According to r2SCAN on r2SCAN+rVV10 geometries, a free-standing (111) film of 5 cation layers cut from polar orthorhombic (Pca21) Hf0.5Zr0.5O2 (polar axis c, Hf and Zr in alternate planes, with 4 × (O replaced by 2 F) on each face per 45 Å² cell) (remark: not checked against measurements) has a ΔE_bulk of the parent phase relative to the m-phase (P21/c) of 54.6 meV per cation and a vacuum level offset ΔE_vac (positive polar face minus negative polar face) of -0.69 eV.

According to r2SCAN on r2SCAN+rVV10 geometries, a nonpolar o-phase (Pbcn) ZrO2 (100) film with 6 layers of metal ions and vacuum on both sides (indexed on a 5.0 × 5.6 × 5.2 Å cell, with 1 H2O taken up on each face per 29 Å² cell) (remark: not checked against measurements) has a ΔE_bulk of the parent phase relative to the m-phase (P21/c) of 125.9 meV per cation.

According to PBEsol on r2SCAN+rVV10 geometries, an unsupported c-HfO2(111) film (P-43m, 5 cation layers) (with 1 HF taken up on each face per 44 Å² cell) (remark: not checked against measurements) has a ΔE_bulk of the parent phase relative to the m-phase (P21/c) of 155.8 meV per cation.